[LAK on r²SCAN geometries] amorphous InGaZnO₄, Zn atom (with a share of the trapped electrons; neighbours O at 1.96, 2.02 and 2.05 Å; nearest metal Ga at 2.34 Å; 2.4 Å from the defect) at interstitial H (charge -1; as a hydroxyl; nearest metals Zn at 2.4 Å, Zn at 2.5 Å, Zn at 2.6 Å, In at 2.6 Å and Ga at 2.8 Å) (remark: such values missed their lab check; a learned potential made the glass; it may ionize in a larger cell; metals trap two of the electrons, and in HSE06 such forms are almost never as stable as charge +1): C_Q (e²qQ/h) of ⁶⁷Zn = -18.0 MHz, electric-field-gradient (EFG) asymmetry η = 0.23
[HSE06-D3(BJ)//r²SCAN+rVV10 with a CCSD(T) cluster correction] α-cristobalite SiO₂(101) with a surface fluorine density of 4.9 nm⁻², etch step (*O)3SiF + HF(g) + HF(g) → (*O)2SiF2 + *OH + HF(g) (HF breaking the Si-O back bond, with a second HF as the proton's relay), supercell cross-section 1.63 nm² (remark: not checked against measurements): simultaneous adsorption energy of both reactant molecules (below zero when bound) = -0.54 eV, energy of reaction for infinitely separated reactants and products = 0.20 eV, ΔE (separated reactants → adsorbed products) = -0.09 eV